* orthorhombic RuCoPdNi (Pmmm), at the lattice parameters of FeCoPdNi: PW91 electronic density of states near the Fermi level (within about 0.2 eV) 1.574 states/eV per atom, average band velocity magnitude at E_F 2.565 10⁵ m/s, spin polarization near the Fermi level -13.06 %, largest single-site spin moment (m_max) 1.586 μB
* rhombohedral ordered Nb0.75Ta0.25C (R-3m), at the lattice parameters of Zr3TaC4: PBE electronic density of states near the Fermi level (within about 0.2 eV) 0.434 states/eV per atom
* monoclinic TaWMo2 (P2/m): PBE electronic density of states near the Fermi level (within about 0.2 eV) 0.413 states/eV per atom, average band velocity magnitude at E_F 7.330 10⁵ m/s, polarization-averaged intraband plasma energy 6.691 eV, direction-averaged resistivity scaling figure of merit (ρ_0λ) 9.784 10⁻¹⁶ Ω m²
* TiMoC2 (R-3m), on the lattice of VMoC2: RPBE electronic density of states near the Fermi level (within about 0.2 eV) 0.309 states/eV per atom, average band velocity magnitude at E_F 5.635 10⁵ m/s